Crystal	Symmetry	System	Theory	Remark	Result
B2 GaCo	Pm-3m	Hg(Ga) defect, 1 in every 16 substituted	HSE	-	density of states within about 0.4 eV of the Fermi energy 0.284 states/eV per atom
CuCo2La6Ba3	P-31m	-	r²SCAN	-	density of states within about 0.4 eV of the Fermi energy 1.196 states/eV per atom; maximum zone-centre vibrational frequency of the computational cell 142.2 cm⁻¹
C54 TiSi2	Fddd	Mg substituting for Si, 1 in 24	r²SCAN	-	density of states within about 0.4 eV of the Fermi energy 0.392 states/eV per atom
OsTiSr2O6	Fm-3m	-	HSE	doubtful: the cells may be in different spin or electronic states, so their differences needn't come from the stated change	density of states within about 0.4 eV of the Fermi energy 0.397 states/eV per atom
In2Zr9Sc	P4/mmm	Mg(In) defect, 1 in every 8 substituted	r²SCAN	-	density of states within about 0.4 eV of the Fermi energy 1.037 states/eV per atom
SnGaPt4	P4/mmm	neutral V(Sn) defect, calculated in a cell of 24 atoms	GGA-PBEsol	-	density of states within about 0.4 eV of the Fermi energy 0.463 states/eV per atom
Sr4PSe2	P2_1/m	-	GGA-PBEsol	-	density of states within about 0.4 eV of the Fermi energy 0.476 states/eV per atom
AgAu2Ba8P	P2/m	-	HISS	-	density of states within about 0.4 eV of the Fermi energy 0.666 states/eV per atom
HfZrSn	Pnma	-	OFR2	-	density of states within about 0.4 eV of the Fermi energy 0.810 states/eV per atom
Ti3Ta5C8	C2/m	neutral V(C) defect (site 3 of 3), calculated in a cell of 32 atoms	r²SCAN	-	density of states within about 0.4 eV of the Fermi energy 0.291 states/eV per atom
ZrCuGeAs	P4/nmm	Si substituting for Ge, 25% Si	HSE	-	density of states within about 0.4 eV of the Fermi energy 0.160 states/eV per atom
KScRu2O6	Imm2	Bi substituting for Ru, 1 in 6	r²SCAN	-	density of states within about 0.4 eV of the Fermi energy 0.237 states/eV per atom; spin polarization near EF -73.36 %; net spin magnetization integrated over the cell 11 Bohr magnetons; highest spin moment of any atom 1.329 Bohr magnetons
La2Mg2Sb2O	I4/mmm	-	r²SCAN	-	density of states within about 0.4 eV of the Fermi energy 0.439 states/eV per atom
HfCoF6	Fm-3m	-	GGA-PBEsol	-	density of states within about 0.4 eV of the Fermi energy 0.514 states/eV per atom; spin polarization near EF -100 %; highest spin moment of any atom 2.645 Bohr magnetons
AlB2-type VB2	P6/mmm	Mo(V) defect, 1 in every 8 substituted	DFT-LDA	-	density of states within about 0.4 eV of the Fermi energy 0.378 states/eV per atom
Bi2RuCaO8	P2/m	-	r2SCAN+rVV10	-	density of states within about 0.4 eV of the Fermi energy 0.428 states/eV per atom
Al2Ru3B2	Cmmm	Ga(Al) defect, 1 in every 10 substituted	HSE	-	density of states within about 0.4 eV of the Fermi energy 0.235 states/eV per atom
Au4In3Sb	Pmm2	Hg substituting for Au (next to 2 Au, 3 In and 4 Sb), 6.25% Hg	WC	-	density of states within about 0.4 eV of the Fermi energy 0.337 states/eV per atom
Al2Cu2Pd2TiZr	P-4m2	Sc(Ti) defect, 1 in every 4 substituted	GGA-PBEsol	-	density of states within about 0.4 eV of the Fermi energy 0.472 states/eV per atom
PdMg11Ca	P-1	-	optB88-vdW	-	density of states within about 0.4 eV of the Fermi energy 0.489 states/eV per atom
WSi4C5	R3m	V substituting for W, 1 in 4	GFN1-xTB (tight binding)	-	density of states within about 0.4 eV of the Fermi energy 0.295 states/eV per atom
Sn2Pd9Pt	P4/mmm	In(Sn) defect, 1 in every 4 substituted	OFR2	-	density of states within about 0.4 eV of the Fermi energy 0.951 states/eV per atom
Mg3La4	Cmmm	-	mBEEF	-	density of states within about 0.4 eV of the Fermi energy 1.377 states/eV per atom
SnSi5C2Ge4	P1	-	r2SCAN+SOC	-	density of states within about 0.4 eV of the Fermi energy 0.166 states/eV per atom
Rh2Ru	P-3m1	neutral H(i) defect, calculated in a cell of 27 atoms	DFT-LDA	-	density of states within about 0.4 eV of the Fermi energy 1.084 states/eV per atom
Ir6Ti6Zr5Y	Cm	middle impurity pair	vdW-DF2	-	density of states within about 0.4 eV of the Fermi energy 0.844 states/eV per atom
Al2Yb	Fd-3m	-	GGA-PBEsol	-	density of states within about 0.4 eV of the Fermi energy 3.282 states/eV per atom
AgNiCo2	I4/mmm	-	r2SCAN-L	-	density of states within about 0.4 eV of the Fermi energy 1.090 states/eV per atom; spin polarization near EF -72.71 %; highest spin moment of any atom 1.854 Bohr magnetons
MoTa3N2	P3m1	S(N) defect (next to 6 Ta), 1 in every 8 substituted	r2SCAN+SOC	-	density of states within about 0.4 eV of the Fermi energy 0.543 states/eV per atom
Bi3Pd4SrBa2	C222	Pb(Bi) defect (5-fold site), 1 in every 9 substituted	r²SCAN	-	density of states within about 0.4 eV of the Fermi energy 0.460 states/eV per atom
Bi2PtSc6	P31m	neutral Bi(i) defect, calculated in a cell of 27 atoms	optB86b-vdW	-	density of states within about 0.4 eV of the Fermi energy 1.003 states/eV per atom
Zr4RhGa	I422	neutral Rh vacancy, 24-atom cell	HSE	-	density of states within about 0.4 eV of the Fermi energy 0.753 states/eV per atom